1. SrTiO3-based perovskite alloy with 2 Bi on the Sr sublattice and 2 Sc on the Ti sublattice per 8 formula units, single quasirandom supercell relaxed to zero stress, Cc, pseudocubic axes ordered a ≤ b ≤ c: GGA-PBEsol (remark: not checked against measurements) cell length a 3.910 Å, lattice parameter b 3.955 Å, unit cell parameter c 3.955 Å, V/f.u. 61.17 Å^3, mean octahedron–anion–octahedron bond angle 161.5 deg, max(abs(α − 90°), abs(β − 90°), abs(γ − 90°)) 0.3 deg